First-principles data

When non-polar orthorhombic (Pbcn) HfO2 with Sn on 3.12% of the cation sites and uncompensated vacancies on 3.12% of the O sites (stress-free, one quasi-random Hf31SnO62 cell) is calculated with DFT (LDA) (remark: not checked against measurements), the ΔE vs. Pca2_1 is 118.7 meV per formula unit.
We ran DFT (PBEsol) on Ti-doped m-HfO2 (P21/c), 3.12 cat% Ti (stress-free, one quasi-random Hf31TiO64 cell) (remark: not checked against measurements) and found that its ΔE vs. Pca2_1 is -62.7 meV per formula unit.
When antipolar orthorhombic Pbca ZrO2 with a titanium cation fraction of 3.12% (stress-free, one quasi-random Zr31TiO64 cell) is calculated with DFT (LDA) (remark: not checked against measurements), the ΔE vs. Pca2_1 is -12.6 meV per formula unit.
We ran r²SCAN+rVV10 on La,Si-codoped t-ZrO2 (P42/nmc) with 6.25% La and 3.12% Si on the cation sublattice and 1.56% of O sites vacant for charge compensation (stress-free, one quasi-random Zr29La2SiO63 cell) (remark: this method missed its lab check) and found that its ΔE vs. Pca2_1 is -41.4 meV per formula unit.